formula & symmetry & functional & volume per atom [Å³ per atom] \\
\hline
PtCuZn4 & C2/m & BEEF-vdW & 14.5 \\
Ti3Te & Pm-3n & DFT (PBEsol) & 16.9 \\